Simulation summary

scheelite-type VYO4 was studied in OFR2, where its computed band-gap energy equals 2.98 eV. Experiment gives VYO4 (I41/amd) a band gap of 3.5 eV (host of activated phosphor).
Within HSE06, Sb2CrO2S3 (I4/mmm) (↑↓↑↓ spin stacking of (001) planes) is found to have a net magnetic moment μ of 0.00 Bohr magnetons per atom.
NiCo2Fe9 (P4/mmm) was studied in HSEsol, where its D(E) averaged from about 0.4 eV below to about 0.4 eV above E_F equals 0.294 states/eV per atom, its near-E_F spin polarization equals -28.85 % and its maximum atom-resolved spin moment equals 3.082 μ_B.
Within LDA, Pt2MnSc (P4/mmm) (-3.6% (001) biaxial strain) is found to have a net magnetic moment μ of 0.92 Bohr magnetons per atom.